1. the reaction CH3CH(CH3)NC(CH3)(O)NCH(CH3)CH3* + O* → CH3CH(CH3)NC(CH3)(O)NC(CH3)CH3* + OH* on Co(0001): harmonic transition-state theory on rev-vdW-DF2 (remark: this method missed its lab check on barriers) log10(kf/s⁻¹) at 200 °C, per site at unit coverages 0.0, log10(kf/s⁻¹) at 300 °C, per site at unit coverages 2.2, log10(kf/s⁻¹) at 400 °C, per site at unit coverages 3.8, log10 kb (s⁻¹ per site, unit coverages) at 300 °C 1.4
2. W (110), bare, reaction Hf(MeCp)2Me2 → C14H19Hf* + H* (by C-H scission; Hf(MeCp)2Me2 = dimethylbis(methylcyclopentadienyl)hafnium) at a full inhibitor layer of aniline (bound by aniline → C6H6N* + ½ H2; 2.0 per nm²), in-plane cell area 1.48 nm², pressure of the gas 10 Pa: transition-state theory on rev-vdW-DF2//r2SCAN+rVV10 (remark: not checked against measurements; an unconfirmed saddle; with estimated vibrations) activation energy of the reaction from the adsorbed state, from the local Arrhenius slope at 250 °C 0.55 eV, base-10 logarithm of the unimolecular rate constant from the adsorbed state in s⁻¹ at 250 °C 6.0, log10 of the backward rate constant (s⁻¹) at 250 °C 2.3, decadic logarithm of the reaction probability per incident molecule at 250 °C -4.5
3. monoclinic HfO2, As_Hf center, charge -2, spin 1/2, about C1 symmetry, nucleus: O with 3 Hf at 2.04 to 2.14 Å, 3.31 Å from the atom with the most spin: r2SCAN on HSE06 geometries (remark: this charge is never the stable one) ¹⁷O quadrupole coupling constant 0.73 MHz, atomic spin population (Voronoi partitioning) 0.037 electrons
4. atomic carbon incorporated interstitially just below the Si-terminated (111) facet of CoSi2, most stable subsurface site at depths of 2.58 to 5.16 Å, 2.0 C per nm²: rev-vdW-DF2 (remark: a whole plane shifted sideways, so it may depend on the slab's size; metastable, as a structure with a displaced host atom lies lower) C height above the topmost atoms of the clean surface -5.25 Å, C–Si NN distance 1.79 Å, C–Co NN distance 1.82 Å, AIM atomic charge q_C -1.75 e